DFT results

formula & space group & case & functional & result \\
\hline
C & Fd-3m & recoiling C atom, bonded to 4 C, 184-atom cell at 0 K, kicked about 3° off [110], 37° from pointing at a bonded neighbour, on a line that passes 0.1 Å from the C atom 2.5 Å ahead, one trajectory after a recoil of 61.6 eV & r2SCAN molecular dynamics & number of vacant C sites left 2; number of atoms left out of place (interstitial, shifted or on another element's site) 4; number of atoms that took a like atom's site 1; final distance of the struck atom from its site 3.8 Å \\
SiC & P6$_{3}$mc & recoiling C atom, single 29.7 eV recoil event, 4H structure, one of the nonequivalent lattice sites, 4-fold coordinated by Si, 192-atom simulation cell, T = 0 K, initial velocity along [0.59 -1 0.41 -0.04] at 34° to a nearest-neighbor direction, aimed 0.4 Å wide of the C atom 3.0 Å ahead & r2SCAN molecular dynamics & number of vacant C sites left 1; number of vacant Si sites left 0.00; number of atoms left out of place (interstitial, shifted or on another element's site) 1; number of atoms that took a like atom's site 0.00; final distance of the struck atom from its site 4.3 Å \\